DFT results

When ordered Ta0.5Nb0.5 in Fd-3m, no. 227 is calculated with r2SCAN, the mean density of states in a window of roughly ±0.2 eV centred on E_F is 1.348 states/eV per atom and the mean carrier speed at the Fermi energy is 5.631 10⁵ m/s.
We ran r2SCAN on the titanium ruthenium vanadium nitride TiRuV2N4 in P3m1, no. 156 and found that its mean density of states in a window of roughly ±0.2 eV centred on E_F is 0.512 states/eV per atom.
When intermetallic Sr2Cu2Ag in Immm, no. 71 is calculated with optB86b-vdW, the mean density of states in a window of roughly ±0.2 eV centred on E_F is 0.557 states/eV per atom.
When intermetallic Ti3Ru5 in P-6m2, no. 187 (same cell size and shape as Mo3Ru5) is calculated with r2SCAN, the mean density of states in a window of roughly ±0.2 eV centred on E_F is 1.045 states/eV per atom.
When MgSc2HfN4 in P2/m (+3% uniaxial strain along [100]) is calculated with r2SCAN-L, the mean density of states in a window of roughly ±0.2 eV centred on E_F is 0.019 states/eV per atom.
When ordered Zr0.25Ti0.75N in Pmmm, no. 47 is calculated with PBEsol+SOC, the mean density of states in a window of roughly ±0.2 eV centred on E_F is 0.397 states/eV per atom.
We ran PBEsol on OPTiY in P4/nmm, no. 129 (same cell size and shape as YRuPO) and found that its mean density of states in a window of roughly ±0.2 eV centred on E_F is 0.418 states/eV per atom.
We ran PBEsol on the cadmium antimonide CdSb2 in I4122, no. 98 and found that its mean density of states in a window of roughly ±0.2 eV centred on E_F is 0.149 states/eV per atom, its Voigt–Reuss–Hill shear modulus is 14.42 GPa, its VRH-averaged elastic modulus E is 38.14 GPa, its elastic stiffness coefficient c11 is 39.44 GPa, its elastic stiffness coefficient c12 is 31.43 GPa and its elastic stiffness coefficient c13 is 31.16 GPa.
When ordered ReSSe0.5Te0.5 in P3m1, no. 156 is calculated with LAK, the mean density of states in a window of roughly ±0.2 eV centred on E_F is 0.695 states/eV per atom.
When the calcium lutetium sulfide Ca2LuS3 in P-3m1, no. 164 is calculated with LDA, the mean density of states in a window of roughly ±0.2 eV centred on E_F is 0.200 states/eV per atom.
When intermetallic Au2AgZn in P4mm, no. 99 is calculated with r2SCAN+SOC, the mean density of states in a window of roughly ±0.2 eV centred on E_F is 0.260 states/eV per atom and the mean carrier speed at the Fermi energy is 11.56 10⁵ m/s.
When intermetallic SrAgIn in Imm2, no. 44 is calculated with SCAN, the mean density of states in a window of roughly ±0.2 eV centred on E_F is 0.531 states/eV per atom.
We ran PBEsol on the manganese silicide MnSi2 in P6422, no. 181 (same cell size and shape as VSi2) and found that its mean density of states in a window of roughly ±0.2 eV centred on E_F is 0.410 states/eV per atom, its spin polarisation in the vicinity of the Fermi level is 94.93 % and its maximum site-projected spin moment is 1.115 μ_B.
When ordered CdS0.2Se0.6Te0.2 in R3m, no. 160 is calculated with HSE06, the mean density of states in a window of roughly ±0.2 eV centred on E_F is 0.092 states/eV per atom.
When intermetallic ZrRhNiZn in F-43m, no. 216 is calculated with r2SCAN+rVV10, the mean density of states in a window of roughly ±0.2 eV centred on E_F is 0.698 states/eV per atom and the mean carrier speed at the Fermi energy is 3.997 10⁵ m/s.
When Mg3Sc2 in R-3m is calculated with r2SCAN, the mean density of states in a window of roughly ±0.2 eV centred on E_F is 1.088 states/eV per atom.
We ran LDA on FeIr2Al3 in P4/mmm and found that its mean density of states in a window of roughly ±0.2 eV centred on E_F is 0.536 states/eV per atom and its maximum site-projected spin moment is 0.000 μ_B.
When intermetallic Ti2Rh in I4/mmm, no. 139 (ε_biax = -3.6% in the (001) plane, all other strains zero) is calculated with PBEsol (remark: doubtful: the average over energy may be far from the value at the Fermi level itself, and can even change the other way), the mean density of states in a window of roughly ±0.2 eV centred on E_F is 0.401 states/eV per atom.
When intermetallic LaAu2Zn2 in I4/mmm, no. 139 (+1.5% strain along [001], no Poisson relaxation) is calculated with WC, the mean density of states in a window of roughly ±0.2 eV centred on E_F is 0.573 states/eV per atom, the E_strain is 1.461 meV per atom and the uniaxial stress (tension positive) is 1.807 GPa.
We ran PBEsol on ordered Ba0.5Sr0.5TaNSe2 in I4mm, no. 107 and found that its mean density of states in a window of roughly ±0.2 eV centred on E_F is 0.180 states/eV per atom.
When 2H-Se2Ta in P63/mmc, no. 194 (+2.25% [1-100]/[0001] shear strain) is calculated with rev-vdW-DF2, the mean density of states in a window of roughly ±0.2 eV centred on E_F is 0.832 states/eV per atom, the E_strain is 0.265 meV per atom and the σ_shear is 0.169 GPa.
When intermetallic MgZr2Rh in P4mm, no. 99 (+1% [110] uniaxial strain) is calculated with MS-B86bl, the mean density of states in a window of roughly ±0.2 eV centred on E_F is 0.498 states/eV per atom, the mean carrier speed at the Fermi energy is 3.936 10⁵ m/s, the E_strain is 0.709 meV per atom and the uniaxial stress (tension positive) is 1.266 GPa.
We ran HSE06 on intermetallic AlZr3 in Pmm2, no. 25 (same cell size and shape as MgZr3) and found that its mean density of states in a window of roughly ±0.2 eV centred on E_F is 0.818 states/eV per atom and its mean carrier speed at the Fermi energy is 2.834 10⁵ m/s.
When ordered Mg0.5Zn0.5CuGa in P-3m1, no. 164 (same cell size and shape as MgIr2ZnGa2) is calculated with r2SCAN, the mean density of states in a window of roughly ±0.2 eV centred on E_F is 0.251 states/eV per atom, the free-carrier plasma energy averaged over all directions is 7.366 eV, the ab-plane unscreened plasma frequency is 6.952 eV, the intraband plasma energy for polarisation parallel to the c axis is 8.130 eV, the (ρλ)_avg over directions is 10.18 10⁻¹⁶ Ω m² and the basal-plane ρλ is 11.25 10⁻¹⁶ Ω m².
We ran r2SCAN on intermetallic SrPdAl3 in I4mm, no. 107 (+1.12% [001]/[110] shear strain) and found that its mean density of states in a window of roughly ±0.2 eV centred on E_F is 0.416 states/eV per atom, its E_strain is 0.337 meV per atom and its σ_shear is 0.475 GPa.
We ran r2SCAN+D3(BJ)-ATM on intermetallic TiAu4 in I4/m, no. 87 (biaxial ε_∥ = +0.8%, (110) plane) (remark: doubtful: the average over energy may be far from the value at the Fermi level itself, and can even change the other way) and found that its mean density of states in a window of roughly ±0.2 eV centred on E_F is 0.649 states/eV per atom.
We ran HSE06 on the manganese iron selenide MnFeSe2 in P-4m2, no. 115 and found that its mean density of states in a window of roughly ±0.2 eV centred on E_F is 0.205 states/eV per atom, its spin polarisation in the vicinity of the Fermi level is 96.88 % and its maximum site-projected spin moment is 4.002 μ_B.
We ran r2SCAN+SOC on NbCu3 in P4/nmm (remark: doubtful) and found that its mean density of states in a window of roughly ±0.2 eV centred on E_F is 0.497 states/eV per atom.
When the rhenium boride ReB2 in R-3m, no. 166 (biaxial ε_∥ = -1.6%, (10-10) plane) is calculated with PBEsol, the mean density of states in a window of roughly ±0.2 eV centred on E_F is 0.269 states/eV per atom, the E_strain is 10.72 meV per atom and the mean biaxial stress (tension positive) is -12.43 GPa.
We ran r2SCAN on 1T-Se2Ti (+2.4% [1-100] uniaxial strain) and found that its mean density of states in a window of roughly ±0.2 eV centred on E_F is 0.223 states/eV per atom and its mean carrier speed at the Fermi energy is 2.970 10⁵ m/s.
When intermetallic LaCu2Sn3 in P6/mmm, no. 191 (same cell size and shape as LaCu2Ga3) is calculated with optB86b-vdW, the mean density of states in a window of roughly ±0.2 eV centred on E_F is 0.283 states/eV per atom.
When intermetallic MnPd2Pb in Fm-3m, no. 225 is calculated with LDA, the mean density of states in a window of roughly ±0.2 eV centred on E_F is 0.569 states/eV per atom, the mean carrier speed at the Fermi energy is 5.448 10⁵ m/s, the spin polarisation in the vicinity of the Fermi level is -6.20 % and the maximum site-projected spin moment is 3.892 μ_B.